WC run on Mn2Mo2Cr3Ru (space group Pmmm), at 6 GPa (remark: doubtful) finished: net magnetic moment = 0.39 μB/atom
r2SCAN meta-GGA run on CrMnAs2 (space group Pmn21), +0.5% biaxial strain in the (100) plane finished: net magnetic moment = 1.06 μB/atom
GGA-PBEsol run on UFe4Si4 (space group I4/m), +3.6% biaxial strain in the (001) plane (remark: not the ground state) finished: net magnetic moment = 0.29 μB/atom
GGA-PBEsol run on MnFe₂Pt₂Pd₅ (space group #123) finished: net magnetic moment = 1.15 μB/atom
GGA-PBEsol run on IrRhCoCu (space group P3m1) finished: net magnetic moment = 0.68 μB/atom
r2SCAN meta-GGA run on Fe₉Al₂Ga (space group #15) finished: net magnetic moment = 1.77 μB/atom
HSE06 hybrid DFT run on Mn₃Se₄ (space group #227) finished: net magnetic moment = 0.43 μB/atom
HSE06 hybrid DFT run on Ni₂SbAsO₈ (space group #44) finished: net magnetic moment = 0.17 μB/atom
GGA-PBEsol run on RhCo₇ (space group #225) finished: net magnetic moment = 1.54 μB/atom
DFT-LDA run on Fe₅Co₄Pt (space group #123), uniaxial strain ∥ [001]: +3.6% finished: net magnetic moment = 2.05 μB/atom
r2SCAN meta-GGA run on CrRh₄ (space group #87) finished: net magnetic moment = 0.35 μB/atom
r2SCAN meta-GGA run on VTe (space group #63), +2.4% strain along [100], no Poisson relaxation finished: net magnetic moment = 0.00 μB/atom
r2SCAN meta-GGA run on Ti₂MoCo₆Al₃ (space group #123) (remark: doubtful) finished: net magnetic moment = 0.38 μB/atom
optPBE-vdW run on Pd₂Co₃In₃ (space group #189) finished: net magnetic moment = 0.52 μB/atom
r2SCAN meta-GGA run on Pd₃Ni₃Cd₂ (space group #47) finished: net magnetic moment = 0.31 μB/atom
r2SCAN meta-GGA run on NaCl-type NpAs finished: net magnetic moment = 1.95 μB/atom